At the r2SCAN shifted to the HSE06 gap level, Rh2InLi3O6 (C2/m, #12) shows a refractive index at 589 nm normal to the ab plane of 2.13, an a-axis refractive index at 589 nm of 2.32 and a refractive index nb at 589 nm of 2.36.
At the r2SCAN+rVV10 shifted to the HSE06 gap level, TbRbS2 (R-3m, #166) shows a no(589 nm) of 2.28 and an index of refraction along c at a wavelength of 589 nm of 2.17.
According to r2SCAN+rVV10 shifted to the HSE06 gap, Cd3AcP3 (P63/mmc, #194) has a no(589 nm) of 3.78 and an index of refraction along c at a wavelength of 589 nm of 3.86.
At the r2SCAN+rVV10 shifted to the HSE06 gap level, ordered Na0.5Li0.5PbBr3 (R3, #146) shows a no(589 nm) of 2.17 and an index of refraction along c at a wavelength of 589 nm of 2.13.
According to r2SCAN shifted to the HSE06 gap, V3BiBa2O11 (P21/c, #14) has a refractive index nb at 589 nm of 2.06, an index of refraction for 589 nm light polarized perpendicular to the bc-plane of 2.10 and an index of refraction along c at a wavelength of 589 nm of 2.14.
According to r2SCAN shifted to the HSE06 gap + SOC, Bi2CaBa2 (Cmc21, #36) has an a-axis refractive index at 589 nm of 3.38, a refractive index nb at 589 nm of 3.90 and an index of refraction along c at a wavelength of 589 nm of 3.81.
According to r2SCAN shifted to the HSE06 gap + SOC, Bi2Y4S9 (P-3c1, #165) has a no(589 nm) of 3.21 and an index of refraction along c at a wavelength of 589 nm of 3.17.
According to r2SCAN+rVV10 shifted to the HSE06 gap, Li2SnB2O6 (P-3, #147) has a no(589 nm) of 1.71 and an index of refraction along c at a wavelength of 589 nm of 1.64.
At the r2SCAN+rVV10 shifted to the HSE06 gap level, C6H16Cl6HfN2S2 (P21/c, #14) shows a n (λ = 589 nm, E at 30° to c) of 1.69, a refractive index nb at 589 nm of 1.81 and an index of refraction at 50° to the a-axis for a wavelength of 589 nm of 1.87.
According to r2SCAN shifted to the HSE06 gap, PuSc2K3S6 (C2/m, #12) has a principal refractive index at 589 nm (axis nearly normal to the ab plane) of 2.13, an index of refraction at 3° to the a-axis for a wavelength of 589 nm of 2.37 and a refractive index nb at 589 nm of 2.38.
According to r2SCAN shifted to the HSE06 gap, Ag2GeSeS2 (Cmc21, #36) has an a-axis refractive index at 589 nm of 2.99, a refractive index nb at 589 nm of 3.03 and an index of refraction along c at a wavelength of 589 nm of 3.16.
According to r2SCAN shifted to the HSE06 gap, TcO5S (C2/c, #15) has an index of refraction at 27° to the a-axis for a wavelength of 589 nm of 1.94, a refractive index nb at 589 nm of 2.44 and a n (λ = 589 nm, E at 26° to c) of 2.85.
According to r2SCAN shifted to the HSE06 gap, Zr4YO9 (P1, #1) has an index of refraction at 18° to the a-axis for a wavelength of 589 nm of 1.92, a n(589 nm) at 40° from the b axis of 1.94 and a principal refractive index at 589 nm (axis nearly normal to the ab plane) of 2.19.
At the r2SCAN shifted to the HSE06 gap level, Zn2Na2Si2O7 (Ama2, #40) shows an a-axis refractive index at 589 nm of 1.61, a refractive index nb at 589 nm of 1.64 and an index of refraction along c at a wavelength of 589 nm of 1.64.
At the r2SCAN shifted to the HSE06 gap level, IrCa7N6 (Ibam, #72) shows an a-axis refractive index at 589 nm of 1.83, a refractive index nb at 589 nm of 2.31 and an index of refraction along c at a wavelength of 589 nm of 2.61.
At the r2SCAN shifted to the HSE06 gap level, IrBa2KO4 (I4/mmm, #139) shows a no(589 nm) of 2.22 and an index of refraction along c at a wavelength of 589 nm of 2.05.
According to r2SCAN shifted to the HSE06 gap + SOC, PbThP2O8 (P-1, #2) has a n (λ = 589 nm, E at 37° to c) of 1.88, a n(589 nm) at 39° from the b axis of 1.89 and an index of refraction at 6° to the a-axis for a wavelength of 589 nm of 1.92.
At the r2SCAN shifted to the HSE06 gap level, MgCa2Se3 (Immm, #71) shows an a-axis refractive index at 589 nm of 2.46, a refractive index nb at 589 nm of 2.46 and an index of refraction along c at a wavelength of 589 nm of 2.47.
According to r2SCAN+U shifted to the HSE06 gap, CeCaRbBr6 (P-31c, #163) has a no(589 nm) of 1.62 and an index of refraction along c at a wavelength of 589 nm of 1.61.
According to r2SCAN shifted to the HSE06 gap, RbSbS2O8 (R32, #155) has a no(589 nm) of 1.77 and an index of refraction along c at a wavelength of 589 nm of 1.80.
According to r2SCAN shifted to the HSE06 gap, Sc3O3Se (R-3, #148) has a no(589 nm) of 1.99 and an index of refraction along c at a wavelength of 589 nm of 1.65.
According to r2SCAN shifted to the HSE06 gap, MnBaAsF (P4/nmm, #129) has a no(589 nm) of 3.11 and an index of refraction along c at a wavelength of 589 nm of 2.61.
According to r2SCAN shifted to the HSE06 gap + SOC, Bi3RbO4Br2 (Amm2, #38) has an a-axis refractive index at 589 nm of 2.39, a refractive index nb at 589 nm of 2.40 and an index of refraction along c at a wavelength of 589 nm of 2.18.
According to r2SCAN shifted to the HSE06 gap, BaCs2P2O7 (P21/c, #14) has a refractive index at 589 nm normal to the ab plane of 1.61, a refractive index nb at 589 nm of 1.64 and an a-axis refractive index at 589 nm of 1.64.